DFT results

Compound & System & Functional & Remark & Result \\
\hline
elementary step MoCl4(ads) + Si(ads) → MoCl3(ads) + SiCl(ads) on tetragonal MoSi2(112) with Si termination & - & harmonic transition-state theory on RPBE//rev-vdW-DF2 & the surface itself rearranges & log10 of the forward rate constant in site⁻¹ s⁻¹ at 200 °C and unit coverages 3.2; log10 of the forward rate constant in site⁻¹ s⁻¹ at 300 °C and unit coverages 4.7; log10 of the forward rate constant in site⁻¹ s⁻¹ at 400 °C and unit coverages 5.8; log10 of the reverse rate constant in s⁻¹ at 300 °C, per site at unit coverages -9.5 \\
*MoO2Br → *MoOBr + *O on Mo3Si(110) (Si-terminated) & - & harmonic transition-state theory on r2SCAN+rVV10//rev-vdW-DF2 & the same calculation in rev-vdW-DF2 missed its lab check on barriers & log10 k_fwd (s⁻¹) at 200 °C 4.6; log10 k_fwd (s⁻¹) at 300 °C 6.1; log10 k_fwd (s⁻¹) at 400 °C 7.2; log10 of the reverse rate constant in s⁻¹ at 300 °C, per site at unit coverages 7.2 \\
the reaction CH2* + O* → CH* + OH* on Mo(111) & - & harmonic transition-state theory on optB88-vdW//rev-vdW-DF2 & the same calculation in rev-vdW-DF2 missed its lab check on barriers & log10 of the forward rate constant in site⁻¹ s⁻¹ at 200 °C and unit coverages 5.5; log10 of the forward rate constant in site⁻¹ s⁻¹ at 300 °C and unit coverages 6.7; log10 of the forward rate constant in site⁻¹ s⁻¹ at 400 °C and unit coverages 7.6; log10 of the reverse rate constant in s⁻¹ at 300 °C, per site at unit coverages 8.2 \\
bond scission in CNH* to give NH* and a carbon adatom on the Al-terminated (110) facet of γ-TiAl & - & harmonic transition-state theory on rev-vdW-DF2 & this method missed its lab check on barriers & log10 k_fwd (s⁻¹) at 200 °C 6.3; log10 k_fwd (s⁻¹) at 300 °C 7.5; log10 k_fwd (s⁻¹) at 400 °C 8.3; log10 of the reverse rate constant in s⁻¹ at 300 °C, per site at unit coverages -1.6 \\
conversion of adsorbed MoI4 and adsorbed SiI3 into adsorbed MoI3 and adsorbed SiI4 on Si-terminated Mo5Si3(110) & - & harmonic transition-state theory on optB88-vdW//rev-vdW-DF2 & the same calculation in rev-vdW-DF2 missed its lab check on barriers; close to its periodic image, so may depend on the cell's size; the saddle is only one stage's, and another may be higher; DFT didn't follow the whole path & log10 of the forward rate constant in site⁻¹ s⁻¹ at 200 °C and unit coverages -5.7; log10 of the forward rate constant in site⁻¹ s⁻¹ at 300 °C and unit coverages -2.4; log10 of the forward rate constant in site⁻¹ s⁻¹ at 400 °C and unit coverages -0.1; log10 of the reverse rate constant in s⁻¹ at 300 °C, per site at unit coverages -18.6 \\
reaction RuO(OH)* + H* → RuO* + H2O* on the Ru(0001) surface & - & harmonic transition-state theory on r2SCAN+rVV10//rev-vdW-DF2 & the same calculation in rev-vdW-DF2 missed its lab check on barriers; the saddle is only one stage's, and another may be higher; DFT didn't follow the whole path; the saddle is mainly another motion than the bond's breaking & log10 of the forward rate constant in site⁻¹ s⁻¹ at 200 °C and unit coverages -0.4; log10 of the forward rate constant in site⁻¹ s⁻¹ at 300 °C and unit coverages 2.1; log10 of the forward rate constant in site⁻¹ s⁻¹ at 400 °C and unit coverages 3.9; log10 of the reverse rate constant in s⁻¹ at 300 °C, per site at unit coverages 9.5 \\
formation of MoN(PF3)* and H* from Mo(NH)(PF3)* on the Mo/N-terminated β-Mo2N(001) slab & - & harmonic transition-state theory on optB88-vdW//rev-vdW-DF2 & the same calculation in rev-vdW-DF2 missed its lab check on barriers; the barrier may be far too high, as the path may not begin at the reactant's lowest pose & log10 k_fwd (s⁻¹) at 200 °C -0.2; log10 k_fwd (s⁻¹) at 300 °C 2.3; log10 k_fwd (s⁻¹) at 400 °C 4.0; log10 of the reverse rate constant in s⁻¹ at 300 °C, per site at unit coverages 2.9 \\
WF3* → WF2* + F* on W(110) & - & harmonic transition-state theory on RPBE//rev-vdW-DF2 & - & log10 k_fwd (s⁻¹) at 200 °C 7.0; log10 k_fwd (s⁻¹) at 300 °C 8.1; log10 k_fwd (s⁻¹) at 400 °C 8.8; log10 of the reverse rate constant in s⁻¹ at 300 °C, per site at unit coverages 8.7 \\
*CH3N(CH2)CH3 → *CH3N(CH)CH3 + *H on the Al/Ni-terminated NiAl(110) facet & - & harmonic transition-state theory on rev-vdW-DF2 & this method missed its lab check on barriers & log10 k_fwd (s⁻¹) at 200 °C 6.8; log10 k_fwd (s⁻¹) at 300 °C 7.8; log10 k_fwd (s⁻¹) at 400 °C 8.6; log10 of the reverse rate constant in s⁻¹ at 300 °C, per site at unit coverages 8.8 \\
the reaction SiCl2I* → SiCl2* + I* on Si-terminated NiSi2(111) & - & harmonic transition-state theory on optB88-vdW//rev-vdW-DF2 & the same calculation in rev-vdW-DF2 missed its lab check on barriers & log10 k_fwd (s⁻¹) at 200 °C 4.5; log10 k_fwd (s⁻¹) at 300 °C 5.9; log10 k_fwd (s⁻¹) at 400 °C 6.9; log10 of the reverse rate constant in s⁻¹ at 300 °C, per site at unit coverages 5.5 \\
the reaction SiBr3N(CH3)2* → SiBr2N(CH3)2* + Br* on Si-terminated tetragonal WSi2(112) & - & harmonic transition-state theory on rev-vdW-DF2 & this method missed its lab check on barriers & log10 k_fwd (s⁻¹) at 200 °C 7.3; log10 k_fwd (s⁻¹) at 300 °C 8.3; log10 k_fwd (s⁻¹) at 400 °C 9.0; log10 of the reverse rate constant in s⁻¹ at 300 °C, per site at unit coverages -6.2; log10 of the reaction probability per incident gas molecule at 300 °C -2.1 \\
CH3CH2CH2C* → CH3CH2CHC* + H* on Ni(111) & - & harmonic transition-state theory on rev-vdW-DF2 & this method missed its lab check on barriers & log10 k_fwd (s⁻¹) at 200 °C 6.1; log10 k_fwd (s⁻¹) at 300 °C 7.3; log10 k_fwd (s⁻¹) at 400 °C 8.2; log10 of the reverse rate constant in s⁻¹ at 300 °C, per site at unit coverages 6.9 \\
SiBr2* → SiBr* + Br* on Si-terminated C54-TiSi2(111) (17.6 preadsorbed Si/nm²) & in-plane cell area 1.36 nm² & harmonic transition-state theory on rev-vdW-DF2 & this method missed its lab check on clean surfaces' barriers; the surface itself rearranges; the layer rearranges into a lower form than its reference; the layer has a lower arrangement that the search missed; the barrier may be far too high, as the path may not begin at the reactant's lowest pose; the search may have missed a lower arrangement of the layer & log10 k_fwd (s⁻¹) at 200 °C 7.3; log10 k_fwd (s⁻¹) at 300 °C 8.2; log10 k_fwd (s⁻¹) at 400 °C 8.9; log10 of the reverse rate constant in s⁻¹ at 300 °C, per site at unit coverages 4.7 \\
scission of chemisorbed Ru(CO)3 into adsorbed Ru(CO)2 and adsorbed CO on CsCl-type RuSi(110) with Ru/Si termination & - & harmonic transition-state theory on r2SCAN+rVV10//rev-vdW-DF2 & the same calculation in rev-vdW-DF2 missed its lab check on barriers & log10 k_fwd (s⁻¹) at 200 °C 5.7; log10 k_fwd (s⁻¹) at 300 °C 6.9; log10 k_fwd (s⁻¹) at 400 °C 7.8; log10 of the reverse rate constant in s⁻¹ at 300 °C, per site at unit coverages 4.5 \\
the reaction SiCl3OC(CH3)(CHC(CH3)(O))* → SiCl2OC(CH3)(CHC(CH3)(O))* + Cl* on Si-terminated CoSi2(111) & - & harmonic transition-state theory on optB88-vdW//rev-vdW-DF2 & the same calculation in rev-vdW-DF2 missed its lab check on barriers; a lower, chelated state may have been missed & log10 k_fwd (s⁻¹) at 200 °C 1.3; log10 k_fwd (s⁻¹) at 300 °C 3.3; log10 k_fwd (s⁻¹) at 400 °C 4.7 \\
reaction Cu(Me-amd)* + H* → Cu* + HMe-amd* on Cu(111) & HMe-amd: N,N'-dimethylacetamidine, Me-amd: N,N'-dimethylacetamidinate & harmonic transition-state theory on rev-vdW-DF2 & this method missed its lab check on barriers; the saddle is only one stage's, and another may be higher; DFT didn't follow the whole path & log10 of the forward rate constant in site⁻¹ s⁻¹ at 200 °C and unit coverages 6.0; log10 of the forward rate constant in site⁻¹ s⁻¹ at 300 °C and unit coverages 7.3; log10 of the forward rate constant in site⁻¹ s⁻¹ at 400 °C and unit coverages 8.3; log10 of the reverse rate constant in s⁻¹ at 300 °C, per site at unit coverages 7.5 \\